First-principles data

Within DFT-HSE06, Ca2ZnO3 in P-3m1 is found to have a calculated smallest direct gap of 4.912 eV.
tetragonal Fr5CuO2Po in P4/mmm, No. 123 (under uniaxial strain of +1% in the [110] direction) was studied in LC-ωPBE, where its calculated smallest direct gap equals 6.049 eV.
Within GW (G₀W₀@r²SCAN), trigonal MgCdSSe in P3m1, No. 156 ((0001) in-plane biaxial strain of +3%, no out-of-plane cell relaxation) is found to have a calculated smallest direct gap of 2.460 eV.
Within EV93, tetragonal Ga4BP5 in I-4m2, No. 119 is found to have a calculated smallest direct gap of 0.961 eV.
hexagonal silver aluminum oxide (AgAlO2) in P6_3/mmc, No. 194 (under uniaxial strain of +0.75% in the [1-100] direction) was studied in DFT-HSE06, where its calculated smallest direct gap equals 4.143 eV.
Within ωB97X, rhombohedral In2S2Se in R-3m, No. 166 is found to have a calculated smallest direct gap of 5.684 eV.
Within DFT (LDA), rhombohedral barium tin telluride (BaSnTe2) in R-3m, No. 166 is found to have a calculated smallest direct gap of 1.249 eV.
tetragonal sodium silver bromide (NaAg4Br5) in I4/mmm, No. 139 (constrained to the NaAg4Cl5 lattice) was studied in DSH+SOC, where its calculated smallest direct gap equals 4.760 eV.